DFT results

At the r²SCAN + SOC level, holes in Ag2HgGeTe3S (space group Cm) (remark: The undoped crystal's own electrons and holes change the coefficient by 10 μV/K or more up to 10¹⁹ per cm³ at 600 K and up to 10²⁰ at 900 K, and the second set's often at heavier doping and lower temperature too. Those values, of which some even have their sign reversed, hang on the gap, and on giving electrons and holes the same relaxation time. r2SCAN usually makes a gap too narrow. HSE06 gives these bands a gap of 0.62 eV) shows a S at carrier concentration 1e+18 cm⁻³ and T = 900 K of -123 uV/K, a S at carrier concentration 1e+19 cm⁻³ and T = 900 K of 36 uV/K, a S at carrier concentration 1e+20 cm⁻³ and T = 900 K of 255 uV/K and a S at carrier concentration 1e+21 cm⁻³ and T = 900 K of 124 uV/K.
At the r²SCAN + SOC level, conduction electrons in monoclinic Bi3O4Cl (space group C2/c) shows a S at carrier concentration 1e+18 cm⁻³ and T = 900 K of -629 uV/K, a S at carrier concentration 1e+19 cm⁻³ and T = 900 K of -432 uV/K, a S at carrier concentration 1e+20 cm⁻³ and T = 900 K of -242 uV/K and a S at carrier concentration 1e+21 cm⁻³ and T = 900 K of -95 uV/K.
At the r²SCAN + SOC level, hole transport in orthorhombic Mg2TiGeN4 (space group Pmn21) shows a S at carrier concentration 1e+18 cm⁻³ and T = 900 K of 804 uV/K, a S at carrier concentration 1e+19 cm⁻³ and T = 900 K of 606 uV/K, a S at carrier concentration 1e+20 cm⁻³ and T = 900 K of 409 uV/K and a S at carrier concentration 1e+21 cm⁻³ and T = 900 K of 219 uV/K.
At the HSE06 + SOC level, hole transport in orthorhombic Sn(AsO4)F (space group Pnma) shows a S at carrier concentration 1e+18 cm⁻³ and T = 900 K of 802 uV/K, a S at carrier concentration 1e+19 cm⁻³ and T = 900 K of 603 uV/K, a S at carrier concentration 1e+20 cm⁻³ and T = 900 K of 405 uV/K and a S at carrier concentration 1e+21 cm⁻³ and T = 900 K of 210 uV/K.
According to r²SCAN + SOC, conduction electrons in scheelite-type YTaO4 has a S at carrier concentration 1e+18 cm⁻³ and T = 900 K of -814 uV/K, a S at carrier concentration 1e+19 cm⁻³ and T = 900 K of -615 uV/K, a S at carrier concentration 1e+20 cm⁻³ and T = 900 K of -417 uV/K and a S at carrier concentration 1e+21 cm⁻³ and T = 900 K of -218 uV/K.
According to HSE06 + SOC, holes in Pb2CdUO6 (space group P21/c) has a S at carrier concentration 1e+18 cm⁻³ and T = 900 K of 752 uV/K, a S at carrier concentration 1e+19 cm⁻³ and T = 900 K of 554 uV/K, a S at carrier concentration 1e+20 cm⁻³ and T = 900 K of 356 uV/K and a S at carrier concentration 1e+21 cm⁻³ and T = 900 K of 164 uV/K.
According to r²SCAN + SOC, hole transport in tetragonal CuZn2AlTe4 (space group I-42m) has a S at carrier concentration 1e+18 cm⁻³ and T = 900 K of 630 uV/K, a S at carrier concentration 1e+19 cm⁻³ and T = 900 K of 433 uV/K, a S at carrier concentration 1e+20 cm⁻³ and T = 900 K of 244 uV/K and a S at carrier concentration 1e+21 cm⁻³ and T = 900 K of 102 uV/K.
At the HSE06 + SOC level, holes in Ag2CdSiS4 (space group I-42m) shows a S at carrier concentration 1e+18 cm⁻³ and T = 900 K of 727 uV/K, a S at carrier concentration 1e+19 cm⁻³ and T = 900 K of 529 uV/K, a S at carrier concentration 1e+20 cm⁻³ and T = 900 K of 333 uV/K and a S at carrier concentration 1e+21 cm⁻³ and T = 900 K of 156 uV/K.